formula & case & method & remark & result \\
\hline
pristine (110) facet of Mo & ordered monolayer of the thiol C8H18S (R-SH → RS* + ½ H2, R = octyl), 4.77 molecules per square nanometre, with 1 in the computational cell & rev-vdW-DF2 & - & number of gauche defects in the chains 0 per cell; average number of molecule–surface bonds 3 per molecule; average adsorbate–substrate bond length d(S–Mo) 2.47 Å \\
bare anatase TiO2(101) & ordered monolayer of the amine C10H6F17N (R-NH2 → RNH2*, R = 1H,1H,2H,2H-perfluorodecyl), 2.58 molecules per nm², 1 per cell & rev-vdW-DF2 & - & number of gauche defects in the chains 0 per cell; average number of molecule–surface bonds 1 per molecule; N(molecule)–Ti(surface) bond length 2.29 Å \\
pristine (111) facet of Cu & ordered monolayer of the phosphonic acid C18H39O3P (R-PO(OH)2 → RPO3* + H2, R = octadecyl), 5.21 molecules per square nanometre, with 2 in the computational cell & rev-vdW-DF2 & includes a rearrangement of the surface & number of gauche defects in the chains 0 per cell; average number of molecule–surface bonds 4.5 per molecule; average adsorbate–substrate bond length d(O–Cu) 1.98 Å \\